Crystal  Space group  System  Functional  Remark  Result
an O vacancy in amorphous In-Ga-Zn oxide (In:Ga:Zn = 3:2:1)  -  174-atom sample no. 3  DD-PBE0  a learned potential made the glass; not checked against measurements; corrected for the glass's own relaxation  long-range migration barrier from the deepest site (charge +2) 1.22 eV
indium antimonide  F-43m  (110) cleavage, cut between atomic planes 2.32 Å apart, with In and Sb outermost on both sides  DFT-r2SCAN  not checked against measurements  relaxed work of separation (both faces together, in the 1×1 cell) 0.885 J/m²; rigid work of separation (both faces together, unrelaxed) 1.571 J/m²; peak traction (in rigid separation) 9.64 GPa; opening at the peak traction 0.69 Å; rigid work of separation per broken bond 1.49 eV
a-SiO₂ surface at a coverage of 4.1 Si-CH₃ nm⁻²  -  etch step (*O)3Si(CH3) + HF(g) + NH3(g) → (*O)2SiF(CH3) + *OH + NH3(g) (HF breaking the Si-O back bond, with NH3 as the proton's relay), at the Si that starts bonded to O at 1.61, O at 1.64, O at 1.66 and C at 1.84 Å, whose 1.66 Å bond breaks, 1.45 nm² cell  HSE06-D3(BJ)//r2SCAN+rVV10 with a ωB97M-V cluster correction  r2SCAN+rVV10 missed its lab check on barriers; may include the release of crowding strain; one patch of a glass that a learned potential made; one site of one small amorphous model  activation barrier (from the adsorbed state) 0.46 eV; transition-state energy (relative to the separated reactants) -0.66 eV; reverse barrier (from the adsorbed products) 1.59 eV
gas-phase ion-pair formation e⁻ + W(iPr)Cl5 → WCl5⁻ + iPr⁺ + e⁻  -  -  PBE0-D3(BJ)//ωB97X-D3(BJ)  not checked against measurements  thermochemical threshold energy at 0 K 4.83 eV
clean amorphous InGaZnO₄  -  surface Zn atom (bonded to 3 O, and to Cl of the adsorbate; 1.6 Å below the adsorbate-free surface's top heavy atom) beside intact adsorbed TiCl4, coverage 0.86 per nm²  HSE06 ΔSCF on r2SCAN+rVV10 geometries  its lab check passed, but had no case like this; one small patch, and a learned potential made the glass; its calibration, in a metal, may not carry over  core-level Zn 2p3/2 binding energy (from the vacuum level of the adsorbate-free surface, calibrated to one measured line) 1027.83 eV
gas-phase abstraction from WCl₅ by CH₃ to form WCl₄ and CH₃Cl  -  -  ωB97X-D3(BJ)  -  activation entropy at 298 K and 1 bar (from separated reactants, triplet path) -113.9 J/(mol K); zero-point contribution to the activation enthalpy (from separated reactants, triplet path) 8.1 kJ/mol
germanium  Fd-3m  in tension along [210], other stresses relaxed  DFT-r2SCAN  -  distance between the Ge-Ge neighbours that the load stretches most (at 0% tensile strain) 2.460 Å; distance between the Ge-Ge neighbours that the load stretches most (at 1% tensile strain) 2.468 Å; distance between the Ge-Ge neighbours that the load stretches most (at 2.5% tensile strain) 2.481 Å; distance between the Ge-Ge neighbours that the load stretches most (at 5% tensile strain) 2.504 Å; distance between the Ge-Ge neighbours that the load stretches most (at 7.5% tensile strain) 2.528 Å; distance between the Ge-Ge neighbours that the load stretches most (at 10% tensile strain) 2.553 Å
gaseous In(NMe2)  -  -  PBE0-D3(BJ)  -  dipole moment 0.35 D; HOMO energy -5.56 eV; calculated HOMO-LUMO gap 4.09 eV; zero-point energy 210.4 kJ/mol; standard entropy at 298 K 325 J/(mol K); harmonic wavenumber of the strongest infrared band 2944 cm-1
CH3C(CH3)NH adsorbed on W(110)  -  -  detailed balance with unit sticking on r2SCAN+rVV10//rev-vdW-DF2  the same calculation in rev-vdW-DF2 missed its lab check on binding energies  log10 of the desorption rate constant in s⁻¹ (200 °C) -8.2; log10 of the desorption rate constant in s⁻¹ (300 °C) -3.5; log10 of the desorption rate constant in s⁻¹ (400 °C) -0.3
gas-phase reaction CH3C(O)OH + Si(O)(OSiH3)3 → CH2C(O)OH + Si(OH)(OSiH3)3  -  second reactant: a molecular model of a non-bridging oxygen, which is an Si-O radical; surface modeled: silica  ωB97X-D3(BJ)  -  C-H distance (reacting bond in the first reactant) 1.10 Å; C-H Mayer bond order (reacting bond in the first reactant) 0.95; Hirshfeld charge on the C at the reaction site in the first reactant -0.11 e
iridium monosilicide  Pnma  hop of a host Si atom into an adjacent Si vacancy, 3.62 Å jump with fractional vector -0.5, 0, 0.37  DFT-r2SCAN  not checked against measurements; the crystal distorts easily, so it may depend on the cell; may depend on the cell's size  energy barrier 2.34 eV
the reaction N2* → 2 N* on Rh(111) precovered with 11.9 F per nm²  -  1.01 nm² cell  rev-vdW-DF2  this method missed its lab check on clean surfaces' barriers; the layer rearranges into a higher form than its reference, and a lower one may exist  activation barrier from the adsorbed reactant 4.59 eV; reverse activation barrier from the separately adsorbed products 3.36 eV; energy of the transition state relative to the gas-phase reactant 4.09 eV; energy of the transition state less that on the clean surface, both relative to the gas 2.53 eV
the gas-phase dissociation BCl2(O2CH) → BCl(O2CH) + Cl  -  -  PBE0-D3(BJ)//ωB97X-D3(BJ)  not checked against measurements  bond dissociation energy at 0 K 4.27 eV
β-Si3N4(0001) with 6.0 NH2 and 6.0 NH per nm²  -  O atom (bonded to C and Hf; one of 4 alike) of intact adsorbed Hf(OEt)4, coverage 0.67 per nm²  r2SCAN+rVV10  -  bond length O-C 1.40 Å; bond length O-Hf 1.95 Å; height above the adsorbate-free surface's top heavy atom 2.4 Å
gallium phosphide  F-43m  1/2[1-10](111) slip, in the shuffle set, with 2×10²⁰ free electrons per cm³  HSE06 on r2SCAN geometries  not checked against measurements  unstable stacking fault energy (relaxed only along the normal) 1503 mJ/m²
Cu substituting for one Mo atom at a depth of 0.7 Å in Mo(111)  -  -  r2SCAN+rVV10 on rescaled rev-vdW-DF2 geometries  the same calculation in rev-vdW-DF2 missed its lab check on pure metals; reference state: run without spin, though it may be magnetic  segregation energy (from the like site 5.2 Å deep, negative if this site is favored) -1.13 eV
C at the coincidence interface of Ru(0001) with Ta-terminated WC-type TaN(0001)  -  one solute atom per 1.01 nm², matched at 16:13 surface cells, rotated by 13.9°, TaN strained by 2.2% and 2.2%  RPBE  not checked against measurements; an idealized interface, with no sites tried inside the TaN  segregation energy from an interstitial site in bulk Ru (negative if bound) (most stable site) -2.11 eV
perovskite (SrTiO₃)_8 containing 4 substitutional Ca at Sr positions  -  one quasi-random cell, (111) film at 0% biaxial strain, space group P1, pseudocubic axes a ≤ b ≤ c  r2SCAN+rVV10  this method missed its lab check; the perovskite cell's tilts and polarity may come from its cation order; the cell is polar, so this may be a frozen ferroelectric's response; r2SCAN+rVV10 missed a lab check of how strain shifts anatase's soft mode; omits the quantum motion that keeps real SrTiO3 non-polar  soft-mode frequency along a 99 cm-1; soft-mode frequency along b 40 cm-1; soft-mode frequency along c 106 cm-1; soft-mode share of the ionic permittivity along a 0.44; soft-mode share of the ionic permittivity along b 0.85; soft-mode share of the ionic permittivity along c 0.15
non-crystalline HfO₂ with 6.7 surface OH groups per square nanometer  -  reaction O-H* + Hf(OtBu)4 → O-Hf(OtBu)3* + tBuOH (Hf(OtBu)4 = tetrakis(tert-butoxo)hafnium), 2.39 nm² cell, gas at 10 Pa  transition-state theory on HSE06-D3(BJ)//r2SCAN+rVV10  r2SCAN+rVV10 missed its lab check on sticking probabilities; includes a surface proton's move; one patch of a glass that a learned potential made  log10 of the reverse rate constant in s⁻¹ (250 °C) 11.1
3C-SiC  F-43m  O on C's site, 3C polytype, charge +1, spin 1/2, about Td symmetry, nucleus: Si with 4 C at 1.87 to 1.89 Å, 3.09 Å from the atom with the most spin, mean of 12 alike  r2SCAN on HSE06 geometries  the cell is far too small for this state  net spin on the atom (in its Voronoi cell) 0.010 electrons
gas-phase reaction PMe3 → PMe2 + Me  -  -  PBE0-D3(BJ)  -  P-C distance to the leaving ligand in the reactant 1.839 Å; total Wiberg-Mayer bond order to the leaving ligand 0.98; relaxed force constant of the bond that breaks 291 N/m; Bader charge on the leaving ligand in the reactant -0.52 e; electronic dissociation energy to unrelaxed fragments 352 kJ/mol
clean ruthenium (0001) surface  -  (ethylcyclopentadienyl)(pyrrolyl)ruthenium adsorbed on a full inhibitor layer of (dimethylamino)trimethylsilane (bound by SiMe3(NMe2) → SiC5H14N* + ½ H2; 1.9 per nm²), less one molecule per cell,, 1.57 nm² cell, gas at 10 Pa  transition-state theory on optB88-vdW//r2SCAN+rVV10  not checked against measurements; with estimated vibrations  log10 of the equilibrium fractional coverage by the intact molecule, ignoring reactions (250 °C) 0.0
Ru₂Al₃  I4/mmm  stoichiometric crystal  PBEsol + transition-state theory with r2SCAN vibrations  the same calculation in r2SCAN missed its lab check on diffusion in compounds; a lower path may exist; uses lower magnetic states in which it wasn't relaxed  Arrhenius activation energy at 300 °C of the net-transport (not tracer) diffusivity of whole formula units (along c) 6.06 eV; log10 of the net-transport (not tracer) diffusivity of whole formula units in cm²/s at 100 °C (along c) -79.6; log10 of the net-transport (not tracer) diffusivity of whole formula units in cm²/s at 300 °C (along c) -51.2; log10 of the net-transport (not tracer) diffusivity of whole formula units in cm²/s at 400 °C (along c) -43.2
zircon (ZrSiO₄)  -  hydrogen-hydrogen pair (Hᵢ–Hᵢ), in its lowest form at each charge  DD-r2SCAN  not checked against measurements  lowest principal value of the elastic dipole (positive if it expands the crystal) (charge 0) 1.0 eV; middle principal value of the elastic dipole (positive if it expands the crystal) (charge 0) 3.4 eV; highest principal value of the elastic dipole (positive if it expands the crystal) (charge 0) 9.2 eV
wet-etch reaction in which liquid water breaks the Ge-Ge bond of germanium modeled as a GeH₂(GeH₃)-GeH₃ cluster  -  3 further explicit waters, in pure water, direct path with no adduct  r2SCAN-D4/SMD//B3LYP-D4  this method missed its lab check; in ωB97M-V/SMD it lies below a neighboring minimum, so is no barrier from that side  Gibbs energy of the second transition state relative to the separated reactants (H transfer, 25 °C) 141.5 kJ/mol
indium phosphide  F-43m  under a constant hydrostatic tension of 2 GPa, in shear on (111) along [11-2], other stresses relaxed, stress and strain counted from the hydrostatic state  DFT-r2SCAN  -  strain normal to the plane (at 42% shear strain) -2.2 %; strain normal to the plane (at 45.5% shear strain) -2.7 %; strain normal to the plane (at 49% shear strain) -3.2 %
the gas-phase dissociative ionization e⁻ + ZrOCl → ZrO⁺ + Cl + 2 e⁻  -  -  r2SCAN-D4//ωB97X-D3(BJ)  not checked against measurements  thermochemical threshold energy at 0 K 11.73 eV
O₂ adsorbed on Al-terminated γ-TiAl(110)  -  -  RPBE//rev-vdW-DF2  the same calculation in rev-vdW-DF2 missed its lab check; a stray imaginary mode, so a lower structure may lie near; some starts fell apart, so it may be short-lived  adsorption energy (negative if bound) -1.49 eV; formation energy (against H2O(g) and H2(g)) 3.23 eV
O_i in a-In-Ga-Zn-O (In:Ga:Zn = 3:1:1)  -  at a site where it rests at charge 0 as a peroxide ion, with O bonded to In at 2.19 Å, In at 2.24 Å, and O bonded to Zn at 2.05 Å, In at 2.21 Å, In at 2.22 Å, Fermi level at the conduction band minimum, against ½O2  DD-PBE0  a learned potential made the glass; not checked against measurements, and a related check on crystals missed; a single hole may be bound too weakly; one site in one model  formation energy (charge -1) 0.33 eV
C₆H₁₀NO₆ monocation in an aqueous medium  -  singlet, protonated at amine N and carboxyl O ×3; ligand, in any protonation state: nitrilotriacetate  ωB97M-V/SMD//B3LYP-D4 with 12 explicit outer waters  -  mean total intrinsic atomic orbital charge on the outer waters 0.32 e
Si(111) covered by 1 ML H (one per top Si atom)  -  etch step (*Si)3SiH + CF2(g) → (*Si)2SiH-CF2-*Si (CF2 inserting into the Si-Si back bond), 1.15 nm² cell  transition-state theory on HSE06-D3(BJ)//r2SCAN+rVV10  r2SCAN+rVV10 missed its lab check on barriers  log10 of the rate of crossing the barrier in s⁻¹ (from the gas at 1 Torr, per free site, 25 °C) -9.6; log10 of the rate of crossing the barrier in s⁻¹ (from the gas at 1 Torr, per free site, 250 °C) -5.1; log10 of the rate of crossing the barrier in s⁻¹ (from the gas at 1 Torr, per free site, 600 °C) -2.5; log10 of the rate constant of crossing the barrier in s⁻¹ (from the adsorbed state, 25 °C) -1.2
alpha-gallium nitride  -  gallium on the nitrogen site, charge -2, atom: Ga with 4 Ga at 2.18 Å, part of the defect  PBEsol ΔSCF on r2SCAN geometries  such values missed their lab check, which had only other elements  core-level Ga 2p binding-energy shift (relative to the perfect crystal) -3.14 eV